Calculated properties

crystal & space group & system & functional & result & expt. \\
\hline
ScSnSbTe$_{4}$ & F222 & - & GGA-PBEsol & unit-cell parameter a 8.539 angstrom; b-axis length 8.558 angstrom; c lattice constant 11.99 angstrom; mass density 6.032 g/cc; mean NN distance 2.942 angstrom; average bond length from Sn to its 6 closest atoms 3.067 angstrom & - \\
Si3C2Ge & Imm2 & (100) surface, 6.5 Å film & GGA-PBE & mean NN distance 1.937 angstrom; vertical distance between the film's topmost and bottommost nuclei 6.125 angstrom; shortest interatomic distance 1.812 angstrom & - \\
PdNiGe$_{2}$ & P2$_{1}$/m & - & GGA-PBEsol & electronic density of states near the Fermi level (within about 0.2 eV) 0.319 states/eV per atom & - \\
rhombohedral WS$_{2}$ & - & Se on the S site (Se$_\text{S}$) (site 1 of 2), 1 out of 24 & PBE0+D3(BJ)-ATM & calculated largest gap near E$_{F}$ 2.224 eV; calculated electronic gap between occupied and empty levels 2.224 eV & undoped WS2 (3R, R3m): optical gap 2.07 eV \\